First-principles data

low-density a-InGaZnO4 (ρ = 5.24 g/cm³), In atom (bonded to 5 O; to 6 O without the defect; 2.31 Å from the defect) at an O vacancy (charge +2; the missing O was bonded to 2 In, 1 Ga and 1 Zn; nearest metals Zn at 1.9 Å, Ga at 2.0 Å, In at 2.3 Å, In at 3.1 Å and In at 3.6 Å) by LAK on r²SCAN geometries (remark: such values missed their lab check, which had only other elements; a learned potential made the glass; includes a lasting rearrangement of the glass) -> ¹¹⁵In nuclear quadrupole coupling constant (C_Q) 283 MHz